Formula, Functional, Remark, Result
the reaction TaBr5* + Si* → TaBr4* + SiBr* on Si-terminated TaSi2(10-12), rev-vdW-DF2, "the barrier may be far too high, as the path may not begin at the reactant's lowest pose", "d(Ta–Br) at the transition state for the bond being cleaved 2.85 Å; d(Br–Si) at the transition state for the incipient bond 2.72 Å; absolute value of the transition-state imaginary frequency, frozen slab 37 cm^-1; Q_ads^TS (Bader, net) -0.65 e; zero-point energy correction to the forward activation energy -0.01 eV"
"TaN(10-11) surface reaction Ta(NH)Br₄* → Ta(NH)Br₃* + Br* (ε phase, N-terminated slab)", rev-vdW-DF2, -, "d(Ta–Br) at the transition state for the bond being cleaved 3.32 Å; absolute value of the transition-state imaginary frequency, frozen slab 27 cm^-1; Q_ads^TS (Bader, net) -1.27 e; zero-point energy correction to the forward activation energy -0.01 eV"
reaction TaBr₂* + H* → TaBr* + HBr* on Al-terminated Al₃Ta(110), rev-vdW-DF2, -, "d(Ta–Br) at the transition state for the bond being cleaved 3.77 Å; d(Br–H) at the transition state for the incipient bond 1.48 Å; absolute value of the transition-state imaginary frequency, frozen slab 32 cm^-1; Q_ads^TS (Bader, net) -0.97 e; zero-point energy correction to the forward activation energy -0.02 eV"